Calculated properties

| formula | space group | method | result |
|---|---|---|---|
| rhombohedral IrFe3 | R-3m, rhombohedral | DFT-r2SCAN | enthalpy of formation -0.1 eV/atom |
| orthorhombic sulfur dibromide | Aea2, orthorhombic | r2SCAN+rVV10 | net spin moment 0.0 μB/atom |
| rhombohedral CrZnF6 | R-3, rhombohedral | r2SCAN+U | enthalpy of formation -2.6 eV/atom |
| monoclinic HgTl2O2 | C2/m, monoclinic | r2SCAN+rVV10 | mean atomic volume 21 Å^3/atom |
| hexagonal Fe2AgNaO4 | P6_3/mmc, hexagonal | r2SCAN+U | D_calc 5.51 g/cm^3; energy above the lowest-energy combination of other phases -1 meV per atom |
| cubic Ni6MgCaC2 | Fm-3m, cubic | DFT-PBE | net spin moment 0.0 μB/atom |
| cubic Na4MgC3N6 | Im-3m, cubic | DFT-HSE06 | theoretical energy band gap 5.0 eV |
| triclinic Tc6Li8O25 | P1, triclinic | DFT-r2SCAN | D_calc 3.62 g/cm^3; energy above the lowest-energy combination of other phases 32 meV per atom; cohesive energy E_c 4.90 eV/atom |